DFT results

Calculations on Cu4GeP8 (#88) with r2SCAN shifted to the HSE06 gap yield a static refractive index n(0) of 3.65, an electronic dielectric constant of 13.3, a 589 nm refractive index of 4.52, a birefringence in the long-wavelength limit of 0.136, a birefringence (λ = 589 nm) of 0.142 and a direct optical absorption onset E_onset at 1 μm⁻¹ of 2.14 eV. Calculations on V5Se2S6 (#12) with r2SCAN yield a bulk modulus of 71 GPa. With r2SCAN, we obtain for TiNbP (Pnma) an average Bader charge of Ti of 1.24 e, an average Bader charge of Nb of 0.51 e and an average Bader charge of P of -1.75 e. Calculations on Sr2NpTiO6 (#12) with r2SCAN yield an E_f of -3.40 eV atom⁻¹. Calculations on LaFeGeN (#129) with r2SCAN yield an interband part of Im ε(ω) at a photon energy of 3 eV of 11 and an interband part of Im ε(ω) at a photon energy of 5 eV of 8.2. With r2SCAN, we obtain for Na2ZnSi2O6 (Fdd2) a number of electrons in occupied 3d states per Zn atom of 9.9, a Zn 3d-band center vs. VBM (occupied states) of -3.59 eV, a number of electrons in occupied 3p states per Si atom of 0.9, a Si 3p-band center vs. VBM (occupied states) of -4.14 eV, a number of electrons in occupied 2p states per O atom of 5.2 and an O 2p-band center vs. VBM (occupied states) of -2.42 eV. With r2SCAN, we obtain for Y5ZrN6 (#12) an average Bader charge of Y of 1.91 e, an average Bader charge of Zr of 2.22 e and an average Bader charge of N of -1.96 e. Calculations on CeNi2Sb2 (#129) with r2SCAN yield an E_f of -0.70 eV atom⁻¹. With r2SCAN+U+rVV10, we obtain for CuNiF2 (#166) an abs(C_Q) for Ni of 1.14 MHz, a maximum nickel nuclear quadrupole resonance (NQR) frequency of 0.570 MHz, a zz component of the F electric-field-gradient tensor in its principal axis system of -0.97 ×10²¹ V/m² and an EFG asymmetry parameter η at the F site of 0.00. With r2SCAN, we obtain for Ca2Cu4GeSb3 (#115) a zz component of the Ca electric-field-gradient tensor in its principal axis system of 0.88 ×10²¹ V/m², an EFG asymmetry parameter η at the Ca site of 0.21, an abs(C_Q) for Ca of 0.870 MHz, a maximum calcium nuclear quadrupole resonance (NQR) frequency of 0.186 MHz, a zz component of the Ge electric-field-gradient tensor in its principal axis system of -15.2 ×10²¹ V/m² and an EFG asymmetry parameter η at the Ge site of 0.00. Calculations on SrCaAs2 (#189) with r2SCAN+rVV10 yield a shear elastic modulus of 29.8 GPa, a Young's modulus of 74.1 GPa, a negative ratio of transverse to axial strain of 0.24, a density of 4.07 g/cm3, a bulk modulus B of 48.2 GPa and a Ranganathan–Ostoja-Starzewski anisotropy index of 0.05. Calculations on SrSb2S4 (#9) with r2SCAN+rVV10 yield an average QTAIM atomic volume of Sr of 19.0 Å^3, an average QTAIM atomic volume of Sb of 22.0 Å^3 and an average QTAIM atomic volume of S of 28.9 Å^3. Calculations on La2Ce2O5Se2 (#139) with r2SCAN yield an electron mass m* in the basal (ab) plane of 43 m0. Calculations on MgCoP (Pnma) with r2SCAN yield a bulk modulus of 132 GPa. With r2SCAN+rVV10, we obtain for AgV2S4 (#156) a zz component of the Ag electric-field-gradient tensor in its principal axis system of -11.0 ×10²¹ V/m² and an EFG asymmetry parameter η at the Ag site of 0.17. Calculations on Ti3Pd4Zn2 (C2/m) with r2SCAN yield an average QTAIM atomic volume of Ti of 10.7 Å^3, an average QTAIM atomic volume of Pd of 18.7 Å^3 and an average QTAIM atomic volume of Zn of 13.4 Å^3.